DFT results

| Crystal | Space group | Method | Remark | Result |
|---|---|---|---|---|
| Fr2AgFeF6 | #225 | r²SCAN+U | - | calculated Eg^dir 2.64 eV; calculated band gap in the presence of spin-orbit coupling 2.57 eV |
| CsNa2TlI4 | #10 | HSE06 | - | calculated Eg^dir 4.06 eV; calculated band gap in the presence of spin-orbit coupling 3.45 eV; calculated SOC-corrected minimum direct gap 3.62 eV |
| Li3Pm2ErSe6 | #12 | r2SCAN | 4f levels left out | calculated Eg^dir 2.35 eV |
| C28H30O2S2 | #2 | HSE06 | - | calculated Eg^dir 1.51 eV; calculated band gap in the presence of spin-orbit coupling 1.36 eV |
| C30H24Mo4N6Ni2O14 | #2 | HSE06 | - | calculated Eg^dir 3.42 eV |
| K2Ni(CO3)2 | #166 | HSE06 | - | calculated Eg^dir 4.83 eV |
| MgZn3F8 | #8 | HSE06 | - | calculated Eg^dir 7.02 eV; calculated band gap in the presence of spin-orbit coupling 6.56 eV |
| LuRu3O9 | #11 | HSE06 | - | calculated Eg^dir 1.47 eV |
| AcH2I | #164 | HSE06 | - | calculated Eg^dir 4.08 eV; calculated band gap in the presence of spin-orbit coupling 3.49 eV; calculated SOC-corrected minimum direct gap 3.99 eV |
| BiCuPdS3 | P212121 | HSE06 | - | calculated Eg^dir 1.33 eV; calculated band gap in the presence of spin-orbit coupling 1.13 eV; calculated SOC-corrected minimum direct gap 1.15 eV |
| TlSrTiCl6 | Cc | HSE06 | - | calculated Eg^dir 2.67 eV; calculated band gap in the presence of spin-orbit coupling 2.61 eV |
| LiUBr6 | #15 | HSE06 | - | calculated Eg^dir 2.97 eV |